one excess Mo atom in organosilicate low-k dielectric (SiCOH) with 1/4 of bridges as CH2, q = 0, cell-to-cell mean; r²SCAN (remark: not checked against measurements; the glass is a bond-switching model; a lower path may be missing); barrier to migrate 10 Å from its lowest site: 2.48 eV
aqueous [Ni(C2H3O2)3(H2O)3]⁻, octahedral, triplet, ligand bound by 3 carboxyl O; ligand, in any protonation state: acetate; ωB97M-V/SMD//B3LYP-D4 with no outer waters; intrinsic atomic orbital charge on Ni: 1.36 e; mean intrinsic atomic orbital charge per acetate ligand: -0.76 e; mean intrinsic atomic orbital charge per water ligand: -0.03 e; intrinsic atomic orbital charge on the most positive H: 0.414 e; spin population on Ni: 1.77
parallel bilayer of CdI2-type CaBr2 with its upper layer shifted 5/12 of the cell's long diagonal from AbC CaB stacking, sites lettered from the bottom, anions upper-case, AbC AbC at 1/3; r2SCAN+rVV10 (remark: not checked against measurements); energy relative to AbC AbC stacking: 8.35 meV per unit cell; interlayer spacing between the facing atomic planes: 3.241 Å
splitting of Hf(HCl)(NH2)Cl2* into Hf(NH2)Cl2* + HCl* on the mixed hafnium/nitrogen-terminated HfN(100) surface; rev-vdW-DF2 (remark: freeing the products takes more than this barrier; a reactant or product has no intact minimum; further bonds break past the saddle); Hf-Cl distance in the transition state (breaking bond): 3.62 Å; magnitude of the transition state's imaginary frequency (rigid slab): 59 cm-1; net Bader charge on the adsorbate in the transition state: -0.49 e; zero-point correction to the forward barrier: -0.01 eV
hydroxylated m-HfO2(-111) (2.3 terminal OH and 2.3 μ-OH per nm²), band of the antisymmetric Hf-O stretch of O bonded to three Hf and Mo (mixed with the Hf-O stretch of O bonded to Hf and Mo; Mo-O stretch of O bonded to three Hf and Mo; one mode per cell) at the reacting site before the step O-MoO2Cl* + H2O → O-MoO2(OH)* + HCl (earlier: MoO2Cl2 binds at O-H and loses Cl as HCl), lateral cell size 1.3 nm²; rev-vdW-DF2 (remark: such values missed their lab check in r2SCAN+rVV10; less sure, as it couples to atoms that were held); harmonic wavenumber: 522 cm-1
cadmium(II) telluride (CdTe) in F-43m, cubic, Cd-site Na at the 30° Te-core Shockley partial, dislocation with b = 1/6⟨112⟩ and u = ⟨110⟩ on the (111) slip plane, lowest-energy core found, one defect per 18.5 Å of dislocation; r²SCAN; distance from Na to its nearest atom (at the core, charge +1): 2.98 Å; Löwdin charge of Na (at the core, charge +1): 0.62 e; distance of its best site from the core's centre (charge +1): 4.1 Å; excess Voronoi volume of its best site in the clean core (charge +1): -0.9 %
vacancy-compensated Ba-doped ZrO2 (monoclinic, P21/c) with 6.25% Ba on cation sites and 3.12% vacancies on O sites, -2% biaxial strain relative to the polar phase's (111) plane, lowest-energy orientation for this phase, one Zr30Ba2O62 SQS cell; r2SCAN+rVV10 (remark: not checked against measurements); energy relative to the polar Pca21 film: 37.7 meV per formula unit
galena (lead sulphide), B_Pb center; r2SCAN+rVV10 with HSE06 band edges (remark: this method missed its lab check); highest stable charge: 1 e; lowest stable charge: 0.00 e